Calculated properties

r2SCAN+SOC gives tetragonal MoMnGa in I4mm a magnetic anisotropy constant K of 1.04 MJ/m³ and a magnetocrystalline energy of 0.28 meV per magnetic atom.
DD-RSH-CAM gives Cr on Sn's site in BaAu2SnS4 in C2221 (remark: further charges may be stable) a (0/-) thermodynamic transition level above the valence band edge of 0.19 eV, a (0/-) thermodynamic transition level below the conduction band edge of 1.63 eV, a (-/2-) thermodynamic transition level above the valence band edge of 1.33 eV and a (-/2-) thermodynamic transition level below the conduction band edge of 0.49 eV.
DFT-r2SCAN predicts that Ba3Sr3AgZn2 in P-62m has a Sr quadrupolar coupling magnitude of 13.6 MHz, a max. NQR freq. (Sr) of 2.22 MHz, a principal EFG component V$_{zz}$ at the Ag site of -3.50 ×10²¹ V/m², an asymmetry parameter of the electric field gradient at Ag of 0.02, a principal EFG component V$_{zz}$ at the Zn site of -1.85 ×10²¹ V/m² and an asymmetry parameter of the electric field gradient at Zn of 0.04.
DFT-r2SCAN predicts that 193Ir Mössbauer spectroscopy of tetragonal CaIr$_{4}$Ge$_{2}$ in P4$_{2}$/mnm has a QS(Ir) of -2.14 mm/s, a principal EFG component V$_{zz}$ at the Ir site of -13.9 ×10²¹ V/m² and an asymmetry parameter of the electric field gradient at Ir of 0.03.
DFT-r2SCAN gives tetragonal PdPtAu$_{6}$ in P4/mmm a principal EFG component V$_{zz}$ at the Pt site of 0.12 ×10²¹ V/m² and an asymmetry parameter of the electric field gradient at Pt of 0.00.
r2SCAN with HSE06 band edges gives interstitial Ca in Ca3TeO6 in P21/c (in the growth that favours it most) (remark: further charges may be stable) a formation energy at the VBM for charge state +2 of -1.33 eV.
r2SCAN+SOC predicts that tetragonal NiRu$_{4}$Ir$_{5}$ in P4/mmm has a magnetic anisotropy constant K of 0.33 MJ/m³ and a magnetocrystalline energy of 0.28 meV per magnetic atom.
DFT-r2SCAN predicts that triclinic SrAsO$_{3}$ in P1 has a u$_{rms}$(Sr) along a at 298 K of 0.121 Å, a square root of the b-axis mean-square displacement of Sr at 298 K of 0.120 Å, a square root of the c-axis mean-square displacement (MSD) of Sr at 298 K of 0.096 Å, a u$_{rms}$(As) along a at 298 K of 0.108 Å, a square root of the b-axis mean-square displacement of As at 298 K of 0.102 Å and a square root of the c-axis mean-square displacement (MSD) of As at 298 K of 0.101 Å.
DFT-r2SCAN predicts that triclinic Pt$_{2}$Ag$_{4}$Au$_{3}$ in P$\bar{1}$ has a principal EFG component V$_{zz}$ at the Pt site of -2.92 ×10²¹ V/m² and an asymmetry parameter of the electric field gradient at Pt of 0.63.
DFT-r2SCAN predicts that 197Au Mössbauer spectroscopy of triclinic Ag$_{13}$Au$_{2}$ in P$\bar{1}$ has a QS(Au) of -0.23 mm/s, a principal EFG component V$_{zz}$ at the Au site of -2.10 ×10²¹ V/m² and an asymmetry parameter of the electric field gradient at Au of 0.45.
HSE06+SOC gives TlHgAsS3 in Cmce a ratio of electrical conductivity to relaxation time at 900 K without doping of 2.4e-05 ×10¹⁸ per Ω m s.
r2SCAN+rVV10 gives tetragonal AgCuZnSnTe$_{4}$ in I$\bar{4}$ a square root of the c-axis mean-square displacement (MSD) of Ag at 298 K of 0.175 Å, an Ag RMS displacement ⊥ c at 298 K of 0.155 Å, a square root of the c-axis mean-square displacement (MSD) of Cu at 298 K of 0.136 Å, a Cu RMS displacement ⊥ c at 298 K of 0.142 Å, a square root of the c-axis mean-square displacement (MSD) of Zn at 298 K of 0.133 Å and a Zn RMS displacement ⊥ c at 298 K of 0.133 Å.
r2SCAN+rVV10 predicts that monoclinic Ba$_{6}$Au$_{2}$I$_{3}$Br in C2/m has a calculated minimum direct energy gap of 0.27 eV and a calculated fundamental gap including spin–orbit effects of 0.09 eV.
DFT-r2SCAN gives melt-quenched amorphous Fe$_{0.82}$Nb$_{0.05}$B$_{0.13}$ (remark: a learned potential made the glass; the density missed its lab check) a mean coordination by solid-angle shells of 12.320 and a mean bond length by solid-angle shells of 2.533 Å.
DFT-r2SCAN predicts that Ca3Mg2Pt3 in P63/mcm has a principal EFG component V$_{zz}$ at the Pt site of 17.1 ×10²¹ V/m².
r2SCAN+SOC predicts that monoclinic MnCrCl$_{6}$ in C2 has a magnetic anisotropy constant K of 0.0098 MJ/m³ and a magnetocrystalline energy of 0.0056 meV per magnetic atom.
r2SCAN+SOC gives NbNiTe5 in Cmcm (remark: The undoped crystal's own electrons and holes change the coefficient by 10 μV/K or more up to 10²¹ per cm³ at 300 K, up to 10²¹ at 600 K and up to 10²¹ at 900 K, and the second set's often at heavier doping and lower temperature too. Those values, of which some even have their sign reversed, hang on the overlap, and on giving electrons and holes the same relaxation time. r2SCAN can close a real gap. HSE06 gives these bands no gap) an intrinsic Seebeck coefficient along the c axis at room temperature of -11 uV/K, an intrinsic Seebeck coefficient along the c axis at 600 K of -21 uV/K and an intrinsic Seebeck coefficient along the c axis at 900 K of -35 uV/K.
GW (G₀W₀@HSE06) predicts that stannite Cu$_{2}$CdSnTe$_{4}$ has a calculated band gap of 0.89 eV.
DFT-r2SCAN gives Cu3SiO4 in I-42m a yellowness (b*) of -6 and a CIE 1976 a,b chroma of 6.
r2SCAN with HSE06 band edges predicts that N at the O position in tetragonal Pr$_{2}$O$_{2}$Te in I4/mmm (under the most favorable growth conditions for the defect) (remark: further charges may be stable) has a formation energy at the VBM for charge state -1 of 1.60 eV.
DFT-r2SCAN gives HgCd2O3 in Imm2 a principal EFG component V$_{zz}$ at the Hg site of 3.32 ×10²¹ V/m², an asymmetry parameter of the electric field gradient at Hg of 0.01, a Hg quadrupolar coupling magnitude of 31.1 MHz and a max. NQR freq. (Hg) of 15.5 MHz.
r2SCAN+U predicts that monoclinic CaMn$_{2}$AsO$_{4}$ in C2 has a mean atoms-in-molecules (AIM) charge on Ca of 1.58 e, a mean atoms-in-molecules (AIM) charge on Mn of 1.44 e, a mean atoms-in-molecules (AIM) charge on As of 1.08 e and a mean atoms-in-molecules (AIM) charge on O of -1.38 e.
DFT-r2SCAN gives the 197Au Mössbauer spectrum of Mg6Pt5Au in Cmmm a QS(Au) of 2.10 mm/s, a principal EFG component V$_{zz}$ at the Au site of 19.8 ×10²¹ V/m² and an asymmetry parameter of the electric field gradient at Au of 0.05.
r2SCAN+U predicts that trigonal ZnInMoF$_{6}$ in P312 has a square root of the c-axis mean-square displacement (MSD) of F at 298 K of 0.181 Å and a F RMS displacement ⊥ c at 298 K of 0.151 Å.
r2SCAN+rVV10 predicts that monoclinic C$_{10}$H$_{15}$NO in P2$_{1}$ has a mean atoms-in-molecules (AIM) charge on C of 0.14 e.
r2SCAN+rVV10 gives monoclinic BaAgAuGeSe$_{4}$ in C2 a u$_{rms}$(Au) along a at 298 K of 0.153 Å, a square root of the b-axis mean-square displacement of Au at 298 K of 0.142 Å, a square root of the c-axis mean-square displacement (MSD) of Au at 298 K of 0.122 Å, a u$_{rms}$(Ge) along a at 298 K of 0.105 Å, a square root of the b-axis mean-square displacement of Ge at 298 K of 0.122 Å and a square root of the c-axis mean-square displacement (MSD) of Ge at 298 K of 0.101 Å.
r2SCAN+rVV10 gives monoclinic K$_{5}$AuBr$_{4}$ in C2/m a principal EFG component V$_{zz}$ at the Au site of -0.68 ×10²¹ V/m², an asymmetry parameter of the electric field gradient at Au of 0.67, an Au quadrupolar coupling magnitude of 8.99 MHz and a max. NQR freq. (Au) of 4.82 MHz.
r2SCAN+SOC predicts that monoclinic Rb$_{2}$NaMnO$_{4}$ in P2$_{1}$/m has a magnetic anisotropy constant K of 0.0002 MJ/m³ and a magnetocrystalline energy of 0.0002 meV per magnetic atom.
DFT-r2SCAN gives monoclinic Sr$_{6}$Ag$_{2}$O in P2$_{1}$/c a DOS at the Fermi level of 0.55 per eV per atom and a band-structure Sommerfeld coefficient γ$_{band}$ of 11.79 mJ/(mol K²).
r2SCAN+rVV10 gives K3Ag3HgBr8 in R-3m a principal EFG component V$_{zz}$ at the Hg site of 3.75 ×10²¹ V/m², an asymmetry parameter of the electric field gradient at Hg of 0.00, a Hg quadrupolar coupling magnitude of 35.1 MHz and a max. NQR freq. (Hg) of 17.6 MHz.
r2SCAN+SOC predicts that hexagonal Sc$_{6}$FeIn$_{2}$ in P$\bar{6}$2m has a magnetic anisotropy constant K of -0.075 MJ/m³ and a magnetocrystalline energy of -0.094 meV per magnetic atom.
DFT-r2SCAN gives 193Ir Mössbauer spectroscopy of cubic AgIr$_{2}$S$_{4}$ in Fd$\bar{3}$m a QS(Ir) of -1.86 mm/s, a principal EFG component V$_{zz}$ at the Ir site of -12.0 ×10²¹ V/m² and an asymmetry parameter of the electric field gradient at Ir of 0.00.